Simulation summary

| formula | space group | case | method | remark | result |
|---|---|---|---|---|---|
| LaCoC | P21/c | (010) surface, 12.5 Å film | DFT (PBEsol) | - | surface formation energy 1.6 J/m2 |
| AlB2-type ZrB2 | P6/mmm | Au substituting for Zr, 1 in 8 | hybrid DFT (HSE06) | - | substitution energy E_sub 6.8 eV |
| face-centered cubic Ni (111) | - | 6.0 Å film | DFT (LDA) | - | total magnetic moment per atom 0.6 Bohr magnetons per atom |
| BaPt4In6 (001) | I-42m, #121 | 10.0 Å film | DFT (PBEsol) | - | work function 4.2 eV |
| ZrTi5 (10-10) | P-62m, #189 | 17.7 Å film | BEEF-vdW | doubtful: it includes the strain energy of another functional's geometry | surface formation energy 2.1 J/m2 |
| Cu6ZnGa | P-6m2, #187 | - | DFT (LDA) | - | electronic density of states near the Fermi level (within about 0.4 eV) 0.288 states/eV per atom |
| Mg5Rh6Cu (001) | Immm, #71 | 19.4 Å film | r²SCAN+SOC | doubtful: it includes the strain energy of another functional's geometry | surface formation energy 1.7 J/m2 |
| YZrAs (100) | P4/nmm, #129 | 8.1 Å film | DFT (r2SCAN) | - | electronic density of states near the Fermi level (within about 0.2 eV) 1.100 states/eV per atom |